First-principles data

## Ba2Pd2Ge (Fdd2, #43)
HSE results
calculated E_gap: 0.0 eV

## NpZrN2Te (P2_1/m, #11)
r²SCAN results
distance to the convex hull: 0.0 meV atom⁻¹
atomisation energy per atom: 6.04 eV/atom
mass density: 8.16 g/cm³
ΔHf (incl. SOC): -1.656 eV/atom

## Ag5GaAl2 (Immm, #71)
r²SCAN results
CIELAB lightness L*: 91
CIE a*: -2
CIELAB b*: 0.00
CIELAB chroma C*: 2

## Ba3CaPt2O9 (P-3m1, #164)
r²SCAN results
Curie temperature: 226 K
TMF: 341 K
paramagnetic Curie temperature θp: 341 K
magnon bandwidth: 383 meV

## CsAuPuTe3 (P2_1/m, #11)
r2SCAN+rVV10 results
distance to the convex hull: 0.0 meV atom⁻¹
atomisation energy per atom: 3.66 eV/atom
mass density: 7.56 g/cm³

## K2CuTaS4 (Fddd, #70)
r2SCAN+rVV10 results
density of states effective mass for electrons: 4.0 m₀
300 K effective density of conduction-band states NC: 2e+20 cm^-3
energy difference between the first and second conduction bands: 0.00 eV
effective mass of holes: 2.5 m₀
hole density-of-states effective mass: 5.7 m₀
hole effective density of states (Nv) at 300 K: 3.4e+20 cm^-3

## MgIn3 (Pm-3m, #221)
r²SCAN results
D(EF): 0.32 per eV per atom

## La2YNi2 (P4/mbm)
r²SCAN results
mean atoms-in-molecules (AIM) basin volume for La: 24.8 Å³
mean atoms-in-molecules (AIM) basin volume for Y: 23.3 Å³
mean atoms-in-molecules (AIM) basin volume for Ni: 23.5 Å³

## PdCu2Au (Fm-3m)
r²SCAN results
mean atoms-in-molecules (AIM) basin volume for Pd: 15.7 Å³
mean atoms-in-molecules (AIM) basin volume for Cu: 10.8 Å³
mean atoms-in-molecules (AIM) basin volume for Au: 18.0 Å³

## HfZrSb (Pnma)
r²SCAN results
real part of the dielectric function at 633 nm: 3.5
imaginary relative permittivity (2nk) at 633 nm: 18

## Ti6Sn2C (P-3m1)
r²SCAN results
calculated E_gap: 0.0 eV

## Hf3Pd2In3 (P-62m)
r²SCAN results
elastic constant C11: 189 GPa
elastic constant C12: 97.0 GPa
elastic constant C13: 104 GPa
elastic constant C33: 148 GPa
elastic constant C44: 73.7 GPa

## Zr4AuSnC2 (P-6m2)
r²SCAN results
average QTAIM charge of Zr: 1.68 e
average QTAIM charge of Au: -1.32 e
average QTAIM charge of Sn: -0.99 e
average QTAIM charge of C: -2.20 e

## Ni9AlGe2 (P4/mmm, #123)
r²SCAN results
average QTAIM charge of Ni: -0.28 e
average QTAIM charge of Al: 2.05 e
average QTAIM charge of Ge: 0.22 e

## SrCaAu (I4mm, #107)
r²SCAN results
unscreened Drude plasma energy: 4.59 eV
energy of the lowest plasmon mode: 9.66 eV
plasmonic figure of merit −ε′/ε″ at 633 nm: 1.5
fraction of incident sunlight absorbed by an opaque specimen: 33 %
luminous transmittance of a 10 nm thick film: 57 %
width of the photon-energy range with hyperbolic dispersion: 0.00 eV

## Cs2TeSe4 (C2/m, #12)
r2SCAN+rVV10 shifted to the HSE06 gap results
long-wavelength index of refraction: 2.67
electronic contribution to the dielectric constant: 7.12
RI at 589 nm: 3.40
long-wavelength refractive-index anisotropy: 0.555
double refraction for 589 nm light: 0.844
E_onset (direct absorption, α = 1/μm): 1.90 eV

## La2Mg16Pd (R3m, #160)
r²SCAN results
dNN(Mg–Pd): 2.79 Å
distance between nearest magnesium atoms: 2.89 Å
dNN(La–Pd): 3.36 Å
dNN(La–Mg): 3.62 Å

## HfPdIn5 (P4/mmm, #123)
r²SCAN results
EFG Vzz (Hf): -7.02 ×10²¹ V/m²
Hf-site field-gradient asymmetry parameter: 0.00
size of the Hf NMR quadrupolar coupling CQ: 572 MHz
highest zero-field quadrupole resonance frequency of the Hf nuclei: 123 MHz

## C14H15O22S4Sc3 (P-1, #2)
r2SCAN+rVV10 results
cell volume per atom: 10 Å3/atom

## Zr2ZnGa (P21/m)
r²SCAN results
average QTAIM charge of Zr: 1.20 e
average QTAIM charge of Zn: -1.06 e
average QTAIM charge of Ga: -1.35 e

## BaPt2CuGa4 (R-3m, #166)
r²SCAN results
size of the Cu NMR quadrupolar coupling CQ: 3.15 MHz
highest zero-field quadrupole resonance frequency of the Cu nuclei: 1.58 MHz

## Ba3CoSb2O9 (P-3m1, #164)
r2SCAN+U results
shear modulus: 81.0 GPa
Young's modulus E: 204 GPa
Poisson's coefficient ν: 0.26
mass density: 6.93 g/cm³
bulk modulus under hydrostatic loading: 140 GPa
A^U: 0.26

## YAgIn (P-6m2, #187)
r²SCAN results
EFG Vzz (Y): -3.06 ×10²¹ V/m²
Y-site field-gradient asymmetry parameter: 0.00
EFG Vzz (Ag): 13.9 ×10²¹ V/m²
Ag-site field-gradient asymmetry parameter: 0.00
EFG Vzz (In): 15.5 ×10²¹ V/m²
In-site field-gradient asymmetry parameter: 0.00

## CdSnBi2 (Fm-3m, #225)
r2SCAN+rVV10 results
mean atoms-in-molecules (AIM) basin volume for Cd: 23.2 Å³
mean atoms-in-molecules (AIM) basin volume for Sn: 26.6 Å³
mean atoms-in-molecules (AIM) basin volume for Bi: 31.0 Å³

## RaAsS3 (P2_1/c, #14)
r2SCAN+rVV10 results
dNN(As–S): 2.15 Å
dNN(Ra–S): 3.32 Å

## KInAs (C2/m, #12)
r2SCAN with spin–orbit coupling results
magnitude of the valence-band spin splitting: 0.00 meV
valence-band spin-splitting constant: 0.00 eV Å
energy separation of the spin-split conduction bands: 0.00 meV
conduction-band spin-splitting constant α: 0.00 eV Å

## IrZn2Al (I4/mmm, #139)
r²SCAN results
formation energy: -0.5 eV/atom

## Rh2HfGe (Cmcm)
r²SCAN results
cell volume per atom: 16 Å3/atom

## PbLu2F8 (C2/m)
r2SCAN shifted to the HSE06 gap with spin–orbit coupling results
long-wavelength index of refraction: 1.69
electronic contribution to the dielectric constant: 2.85
RI at 589 nm: 1.70
long-wavelength refractive-index anisotropy: 0.022
double refraction for 589 nm light: 0.023
Abbe number: 58

## Cs2CeAs2O6 (C2/m, #12)
r2SCAN+rVV10 shifted to the HSE06 gap results
calculated absorption onset energy minus bandgap: 0.20 eV
E_onset (direct absorption, α = 10/μm): 2.90 eV
direct-transition absorption coefficient α(589 nm): 0.00 per μm
ideal solar cell efficiency for a 0.5 μm thick absorber with direct absorption only: 8.4 %

## K2CrCl5·H2O (Pnma, #62)
r2SCAN+U results
highest spin moment in any atom-centred sphere: 2.50 μB
energy of the lowest competing magnetic order relative to the lowest altermagnetic order: -0.6 meV per magnetic atom

## Sc2Pd4GaSi (Amm2)
r²SCAN results
mean atoms-in-molecules (AIM) basin volume for Sc: 10.8 Å³
mean atoms-in-molecules (AIM) basin volume for Pd: 20.1 Å³
mean atoms-in-molecules (AIM) basin volume for Ga: 13.9 Å³
mean atoms-in-molecules (AIM) basin volume for Si: 13.2 Å³